Calculations on trigonal ordered AlTe0.5Se0.25S0.25 (P3m1) (-1.5% biaxial strain in the (0001) plane) with PBE+D3(BJ) yield a computed smallest direct gap of 1.356 eV. With DFT-LDA, we obtain for a 2D sheet of Pt2SnS6 an ionization energy of 6.3 eV. Calculations on Ni4AuCuSn2 (Amm2) with WC yield a density of states within about 0.2 eV of the Fermi level of 0.593 states/eV per atom. With r2SCAN meta-GGA, we obtain for orthorhombic SnIn2CuAu4 (Pmm2) (at 8 GPa) a volume of 18 Å³/atom.